Compound, Space group, Theory, Remark, Result
LiNbRhGa, "F-43m, No. 216", WC, -, orientationally averaged effective hole mass (harmonic average) 0.259 m_0
magnesium metagermanate, "P21/m, No. 11", r²SCAN+D3(BJ), -, orientationally averaged effective hole mass (harmonic average) 3.546 m_0
CsTlSe, "C2/m, No. 12", rMS-RPBEl, doubtful, orientationally averaged effective hole mass (harmonic average) 2.237 m_0
B3PAsSb, "P3m1, No. 156", mTASK, -, orientationally averaged effective hole mass (harmonic average) 0.204 m_0
SrSnN2O8, C2/m, r2SCAN meta-GGA, doubtful, orientationally averaged effective hole mass (harmonic average) 2.142 m_0
LuGe2NbO8, "I-4, No. 82", HSE06 hybrid DFT, doubtful, orientationally averaged effective hole mass (harmonic average) 1.478 m_0
Ca3BSbO3, "P63/mmc, No. 194", DFT-LDA, -, orientationally averaged effective hole mass (harmonic average) 0.591 m_0
BaSnTe2, "R-3m, No. 166", DFT-LDA, -, orientationally averaged effective hole mass (harmonic average) 0.264 m_0
LuInS2, R3m, N12, -, orientationally averaged effective hole mass (harmonic average) 0.331 m_0
LiRhS2, "P-3m1, No. 164", DFT-LDA, -, orientationally averaged effective hole mass (harmonic average) 1.093 m_0; G_Hill 44.38 GPa; Hill-averaged Young's modulus 112.5 GPa; C11 187.9 GPa; C12 68.55 GPa
Cd4ZnHgSe6, P1, GAM, doubtful: the gap is so narrow that the bands may be inverted, orientationally averaged effective hole mass (harmonic average) 0.101 m_0
LuAlBr2Cl4, "P1, No. 1", r²SCAN+D3(BJ), doubtful, orientationally averaged effective hole mass (harmonic average) 1.960 m_0
RbAuI2, "P63/mmc, No. 194", r2SCAN meta-GGA, doubtful, orientationally averaged effective hole mass (harmonic average) 1.382 m_0
Al3P2As, "Pmn21, No. 31", LMBJ, -, orientationally averaged effective hole mass (harmonic average) 0.459 m_0
KTl2AlF6, "Fm-3m, No. 225", DFT (PBEsol), -, orientationally averaged effective hole mass (harmonic average) 1.114 m_0
Cd3HgS3Se, R3m, GLLB-SC, -, orientationally averaged effective hole mass (harmonic average) 0.270 m_0
Li2TlSbBr6, "R-3, No. 148", r2SCAN meta-GGA, -, orientationally averaged effective hole mass (harmonic average) 0.664 m_0
YTeBr, "P4/nmm, No. 129", MS2, doubtful, orientationally averaged effective hole mass (harmonic average) 0.416 m_0
InAl4P3Bi2, "R3m, No. 160", AK13, -, orientationally averaged effective hole mass (harmonic average) 0.214 m_0
ordered Hf0.5Zr0.5SnS4, "I-4m2, No. 119", DFT (PBEsol), -, orientationally averaged effective hole mass (harmonic average) 0.676 m_0
Cd2SnO4, C2/m, r2SCAN meta-GGA, -, orientationally averaged effective hole mass (harmonic average) 1.536 m_0; energy per atom referenced to the Pbam structure 86.65 meV per atom
BeZnCd2Se4, "P-42m, No. 111", MN15-L, -, orientationally averaged effective hole mass (harmonic average) 0.369 m_0
TiSi3C4, "Cm, No. 8", r2SCAN meta-GGA, -, orientationally averaged effective hole mass (harmonic average) 0.932 m_0
ordered Mg0.5Cd0.5O, "I-42d, No. 122", MGGAC, -, orientationally averaged effective hole mass (harmonic average) 1.112 m_0